With rev-vdW-DF2, we obtain for Al(CH3)Cl* dissociation into AlCl* and CH3* on Rh(111) a Al-C distance in the transition state (breaking bond) of 2.96 Å, a magnitude of the transition state's imaginary frequency (rigid slab) of 63 cm-1, a net Bader charge on the adsorbate in the transition state of 0.97 e and a zero-point correction to the forward barrier of -0.01 eV.

With rev-vdW-DF2, we obtain for the reaction Al(C2H5)3Cl* + Ti(CH3)Cl2* → Al(C2H5)2Cl* + Ti(C2H5)(CH3)Cl2* on Al-terminated γ-TiAl(110) a Al-C distance in the transition state (breaking bond) of 2.51 Å, a C-Ti distance in the transition state (forming bond) of 2.31 Å, a magnitude of the transition state's imaginary frequency (rigid slab) of 27 cm-1, a net Bader charge on the adsorbate in the transition state of -1.70 e and a zero-point correction to the forward barrier of 0.04 eV.

Calculations on the reaction AlH(CH3)* → AlH* + CH3* on Al-terminated θ-CuAl2(001) with rev-vdW-DF2 yield a Al-C distance in the transition state (breaking bond) of 2.48 Å, a magnitude of the transition state's imaginary frequency (rigid slab) of 88 cm-1, a net Bader charge on the adsorbate in the transition state of -0.74 e and a zero-point correction to the forward barrier of -0.03 eV.

With rev-vdW-DF2, we obtain for the reaction Al(CH3)F* → AlF* + CH3* on Al/Ir-terminated IrAl(110) a Al-C distance in the transition state (breaking bond) of 2.88 Å, a magnitude of the transition state's imaginary frequency (rigid slab) of 57 cm-1, a net Bader charge on the adsorbate in the transition state of 0.75 e and a zero-point correction to the forward barrier of -0.01 eV.

Calculations on Al(C2H5)I2(ads) → AlI2(ads) + C2H5(ads) on Al3Ta(110) with Al termination with rev-vdW-DF2 yield a Al-C distance in the transition state (breaking bond) of 3.77 Å, a magnitude of the transition state's imaginary frequency (rigid slab) of 65 cm-1, a net Bader charge on the adsorbate in the transition state of -1.26 e and a zero-point correction to the forward barrier of -0.04 eV.

With rev-vdW-DF2, we obtain for the reaction Al(Me-amd)(CH3)2* → Al(Me-amd)(CH3)* + CH3* on Al-terminated RuAl(100) (Me-amd: N,N'-dimethylacetamidinate) a Al-C distance in the transition state (breaking bond) of 3.66 Å, a magnitude of the transition state's imaginary frequency (rigid slab) of 232 cm-1, a net Bader charge on the adsorbate in the transition state of -0.50 e and a zero-point correction to the forward barrier of -0.05 eV.

With rev-vdW-DF2, we obtain for the reaction Al(C2H5)(Cp)* → Al(C2H5)* + (Cp)* on Al-terminated Al3Ti(110) (remark: the saddle has no imaginary mode on a rigid slab) a Al-C distance in the transition state (breaking bond) of 2.85 Å, a net Bader charge on the adsorbate in the transition state of -0.65 e and a zero-point correction to the forward barrier of 0.00 eV.

Calculations on the surface reaction Al(CH3CH(CH2)CH3)3Cl(ads) + RhCl2(ads) → Al(CH3CH(CH2)CH3)2Cl(ads) + Rh(CH3CH(CH2)CH3)Cl2(ads) on RhAl(110) with Al/Rh termination with rev-vdW-DF2 (remark: a much lower path may exist; further bonds break past the saddle) yield a Al-C distance in the transition state (breaking bond) of 2.24 Å, a C-Rh distance in the transition state (forming bond) of 2.48 Å, a magnitude of the transition state's imaginary frequency (rigid slab) of 266 cm-1, a net Bader charge on the adsorbate in the transition state of -1.74 e and a zero-point correction to the forward barrier of 0.01 eV.

Calculations on the Al(CH3)3Br* + ScBr2* → Al(CH3)2Br* + Sc(CH3)Br2* step on the (111) surface of Al3Sc with mixed Al/Sc termination with rev-vdW-DF2 (remark: the saddle is only one stage's, and another may be higher; DFT didn't follow the whole path) yield a Al-C distance in the transition state (breaking bond) of 3.05 Å, a C-Sc distance in the transition state (forming bond) of 2.31 Å, a magnitude of the transition state's imaginary frequency (rigid slab) of 68 cm-1, a net Bader charge on the adsorbate in the transition state of -0.60 e and a zero-point correction to the forward barrier of -0.03 eV.

With rev-vdW-DF2, we obtain for the reaction Al(C2H5)2(dmap)* → Al(C2H5)(dmap)* + C2H5* on Al/Ni-terminated NiAl(110) (dmap: 1-dimethylamino-2-propoxide) a Al-C distance in the transition state (breaking bond) of 2.76 Å, a magnitude of the transition state's imaginary frequency (rigid slab) of 64 cm-1, a net Bader charge on the adsorbate in the transition state of -0.40 e and a zero-point correction to the forward barrier of 0.00 eV.

Calculations on the reaction Al(acac)(CH3)* → Al(acac)* + CH3* on Ru(0001) (acac: acetylacetonate) with rev-vdW-DF2 yield a Al-C distance in the transition state (breaking bond) of 2.64 Å, a magnitude of the transition state's imaginary frequency (rigid slab) of 187 cm-1, a net Bader charge on the adsorbate in the transition state of 0.21 e and a zero-point correction to the forward barrier of -0.03 eV.